Pr₃P₂ in C2/m, (131) surface
functional: r2SCAN+D4
E_surf: 0.8 J m⁻²

LuAg2 in I4/mmm, (001) surface
functional: r2SCAN meta-GGA
E_surf: 1.4 J m⁻²